Simulation summary

Fe_i-Ge_Si in c-Si (charge +1, spin 3/2, about Cs symmetry, nucleus: Ge with 4 Si at 2.39 to 2.43 Å and 1 Fe at 2.83 Å, part of the defect, 2.83 Å from the atom with the most spin) was studied in DD-PBE0 on HSE06 geometries, where its ∫(ρ↑ − ρ↓) dV over the atom's Voronoi cell equals -0.011 electrons.